Simulation summary

## ordered Cs0.75Rb0.25H [Pm-3m, cubic]
PW91 results
directional harmonic mean hole mass ⟨1/mh*⟩⁻¹: 0.646 mₑ

## MoW3Se6Te2, freestanding sheet
GGA-PBEsol results
directional harmonic mean hole mass ⟨1/mh*⟩⁻¹: 0.519 mₑ
enthalpy of mixing from the two-dimensional end members W2Se3Te and Mo2Se3Te of the same structure type: -2.274 meV atom⁻¹

## ordered SnSe0.75S1.25 [Cm, monoclinic]
PBE+D3 results
remark: doubtful
directional harmonic mean hole mass ⟨1/mh*⟩⁻¹: 1.090 mₑ

## Zn4SSeTe2 [Cm]
GGA-PBE results
directional harmonic mean hole mass ⟨1/mh*⟩⁻¹: 0.210 mₑ
G_Hill: 25.62 GPa
Young's modulus E in the Hill approximation: 65.88 GPa

## ordered Zn0.2Cd0.8Se [Cm, monoclinic]
LDA results
directional harmonic mean hole mass ⟨1/mh*⟩⁻¹: 0.158 mₑ

## Ga3Al2AsSb4 [Imm2, orthorhombic]
r²SCAN results
directional harmonic mean hole mass ⟨1/mh*⟩⁻¹: 0.121 mₑ

## Mg3Si2GeN6 [P31m]
GGA-PBEsol results
remark: doubtful
directional harmonic mean hole mass ⟨1/mh*⟩⁻¹: 0.865 mₑ

## HfSnSiGeO8 [I-4m2, tetragonal]
MS2 results
directional harmonic mean hole mass ⟨1/mh*⟩⁻¹: 2.282 mₑ

## rucklidgeite (PbBi2Te4) [R-3m], sheet, 1 layer
LAK results
directional harmonic mean hole mass ⟨1/mh*⟩⁻¹: 0.262 mₑ

## YGaO3 [R-3c, rhombohedral]
GGA-PBEsol results
directional harmonic mean hole mass ⟨1/mh*⟩⁻¹: 1.253 mₑ
highest Gamma-point phonon wavenumber of the calculated cell: 705.3 cm⁻¹

## Bi2SeS2 [Pm, monoclinic]
PBE+D3(BJ) results
directional harmonic mean hole mass ⟨1/mh*⟩⁻¹: 0.283 mₑ

## ordered SnSe1.25S0.75 [Cm, monoclinic]
r²SCAN+D3(BJ)-ATM results
directional harmonic mean hole mass ⟨1/mh*⟩⁻¹: 0.860 mₑ

## CsRbAgSbCl6 [F-43m, cubic]
LDA results
directional harmonic mean hole mass ⟨1/mh*⟩⁻¹: 0.306 mₑ
G_Hill: 12.77 GPa
Young's modulus E in the Hill approximation: 34.42 GPa
highest Gamma-point phonon wavenumber of the calculated cell: 289.3 cm⁻¹
Poisson's ratio νH in the Hill approximation: 0.347
isotropic aggregate VP: 3.743 km/s

## GaAl5PSb2As3 [Pm, monoclinic]
vdW-DF-C09 results
directional harmonic mean hole mass ⟨1/mh*⟩⁻¹: 0.183 mₑ

## Zn6WTeN8 [Pm, monoclinic]
GGA-PBEsol results
directional harmonic mean hole mass ⟨1/mh*⟩⁻¹: 0.994 mₑ
alloy formation enthalpy from the Pmn21 parent compounds Zn3WN4 and Zn3TeN4: 3.239 meV atom⁻¹

## 2H-tin disulfide [P-3m1, trigonal], freestanding sheet, 2 layers
LDA results
directional harmonic mean hole mass ⟨1/mh*⟩⁻¹: 0.428 mₑ